First-principles data

orthorhombic La2PdAs (space group Cmcm, orthorhombic), neutral palladium on the arsenic site, cell size N_atoms = 32
functional: DFT (PBEsol)
density of states within about 0.4 eV of the Fermi level: 0.680 states/eV per atom

tetragonal Fe5Pt2PdNi2 (space group P4/mmm, tetragonal), cobalt substitutional on platinum, 12.5% Co-doped
functional: r2SCAN+rVV10
density of states within about 0.4 eV of the Fermi level: 0.693 states/eV per atom
spin polarisation near the Fermi level: -59.60 %
net spin moment of the cell: 72.48 μB
largest spin moment on one atom: 3.187 μB

monoclinic In3Al2P5 (space group C2/m, monoclinic), zinc substitutional on aluminum, substitution level 1/6
functional: vdW-DF2
density of states within about 0.4 eV of the Fermi level: 0.469 states/eV per atom

Ta4Pt5Zn (space group P4/mmm)
functional: DFT (PBEsol)
density of states within about 0.4 eV of the Fermi level: 0.501 states/eV per atom

orthorhombic TaWSi (space group Pnma, orthorhombic), niobium substitutional on tantalum, substitution level 1/8
functional: r2SCAN+SOC
density of states within about 0.4 eV of the Fermi level: 0.560 states/eV per atom

WC-type ruthenium monoboride, magnesium substitutional on ruthenium, substitution level 1/18
functional: HISS
density of states within about 0.4 eV of the Fermi level: 0.165 states/eV per atom

cubic Ca3YAu4 (space group Im-3m, cubic), neutral calcium monovacancy, cell size N_atoms = 32
functional: HSE06 hybrid DFT
density of states within about 0.4 eV of the Fermi level: 0.572 states/eV per atom

orthorhombic Hf2V3W4 (space group Immm, orthorhombic)
functional: OFR2
density of states within about 0.4 eV of the Fermi level: 1.011 states/eV per atom

SrLaIr (space group P3m1), Y substituting for La, 1 in 9
functional: DFT (PBEsol)
density of states within about 0.4 eV of the Fermi level: 0.509 states/eV per atom

monoclinic Y5Sc3C2N2S4 (space group Cm, monoclinic)
functional: HISS
density of states within about 0.4 eV of the Fermi level: 0.207 states/eV per atom
energy of mixing from Y4CNS2 and Sc4CNS2 in the P2/m structure: 34.49 meV/atom

trigonal Sc3HfAl8 (space group P3m1, trigonal)
functional: r2SCAN+SOC
density of states within about 0.4 eV of the Fermi level: 0.479 states/eV per atom

tetragonal TiCo8 (space group I4/mmm, tetragonal)
functional: SOGGA
density of states within about 0.4 eV of the Fermi level: 1.139 states/eV per atom
spin polarisation near the Fermi level: -53.85 %
largest spin moment on one atom: 1.388 μB

monoclinic Sc5SiTe5 (space group C2/m, monoclinic)
functional: DFT (PBEsol)
density of states within about 0.4 eV of the Fermi level: 0.293 states/eV per atom

cubic VMnFeAl (space group F-43m, cubic), tin substitutional on aluminum, substitution level 1/8
functional: DFT (PBEsol)
density of states within about 0.4 eV of the Fermi level: 0.787 states/eV per atom
spin polarisation near the Fermi level: -51.54 %
net spin moment of the cell: 6.57 μB
largest spin moment on one atom: 0.738 μB

AuAg7 (space group Fm-3m), Pt substituting for Ag (next to 12 Ag), 1 in 28
functional: DFT (PBEsol)
density of states within about 0.4 eV of the Fermi level: 0.261 states/eV per atom

trigonal discandium carbide (Sc2C) (space group P-3m1, trigonal), germanium substitutional on carbon, 11.1% Ge-doped
functional: SG4
density of states within about 0.4 eV of the Fermi level: 0.860 states/eV per atom

Co3NiP4 (space group Pm), Fe substituting for Co (site 1 of 3), 1 in 12
functional: r2SCAN meta-GGA
density of states within about 0.4 eV of the Fermi level: 0.495 states/eV per atom

tetragonal Ta2Pt9Ag (space group P4/mmm, tetragonal), neutral tantalum monovacancy, cell size N_atoms = 24
functional: HSE06 hybrid DFT
density of states within about 0.4 eV of the Fermi level: 0.572 states/eV per atom

Sr2Pt3Sn (space group R-3m)
functional: DFT (PBEsol)
density of states within about 0.4 eV of the Fermi level: 0.455 states/eV per atom

InB4N4P (space group R3m)
functional: HSE06 hybrid DFT
density of states within about 0.4 eV of the Fermi level: 0.109 states/eV per atom

hexagonal Ru3Rh (space group P-6m2, hexagonal)
functional: rev-vdW-DF2
density of states within about 0.4 eV of the Fermi level: 0.959 states/eV per atom

monoclinic AuInBi (space group C2/m, monoclinic), tin substitutional on bismuth, substitution level 1/8
functional: HSE06 hybrid DFT
density of states within about 0.4 eV of the Fermi level: 0.329 states/eV per atom

monoclinic Y4AgSeS2 (space group P2/m, monoclinic), neutral silver on the selenium site, cell size N_atoms = 32
functional: r2SCAN+SOC
density of states within about 0.4 eV of the Fermi level: 0.514 states/eV per atom

Ca2TaPt3Ge4 (space group C222)
functional: vdW-DF3-opt2
density of states within about 0.4 eV of the Fermi level: 0.420 states/eV per atom

tetragonal SrPd3Si (space group P4/nmm, tetragonal), neutral strontium monovacancy, cell size N_atoms = 40
functional: r2SCAN+SOC
density of states within about 0.4 eV of the Fermi level: 0.400 states/eV per atom

Ba2Ag4SnGe3 (space group P-4m2), neutral Ag vacancy (site 2 of 3), 40-atom cell
functional: r2SCAN meta-GGA
density of states within about 0.4 eV of the Fermi level: 0.499 states/eV per atom

trigonal Mg6ZnAl (space group P3m1, trigonal), neutral zinc on the magnesium site (site 2 of 2), cell size N_atoms = 72
functional: HISS
density of states within about 0.4 eV of the Fermi level: 0.327 states/eV per atom

hexagonal Nb2RhAl3 (space group P6_3/mmc, hexagonal), neutral niobium on the aluminum site, cell size N_atoms = 36
functional: r2SCAN-L
density of states within about 0.4 eV of the Fermi level: 0.590 states/eV per atom

tetragonal neptunium diarsenide (NpAs2) (space group P4/nmm, tetragonal), neutral neptunium self-interstitial, cell size N_atoms = 24
functional: DFT-LDA
density of states within about 0.4 eV of the Fermi level: 1.968 states/eV per atom
spin polarisation near the Fermi level: 57.59 %
largest spin moment on one atom: 3.063 μB

trigonal MgLaRu (space group P31m, trigonal), nickel substitutional on ruthenium (next to 3 La and 6 Mg), substitution level 1/9
functional: HSE06 hybrid DFT
density of states within about 0.4 eV of the Fermi level: 0.427 states/eV per atom

tetragonal Ca2Cu4GaSi3 (space group P-4m2, tetragonal), neutral silicon monovacancy (4-fold site), cell size N_atoms = 30
functional: r2SCAN meta-GGA
density of states within about 0.4 eV of the Fermi level: 0.405 states/eV per atom

rhombohedral Y8SbAs3Te4 (space group R-3m, rhombohedral), neutral tellurium monovacancy (site 1 of 2), cell size N_atoms = 32
functional: DFT-LDA
density of states within about 0.4 eV of the Fermi level: 0.414 states/eV per atom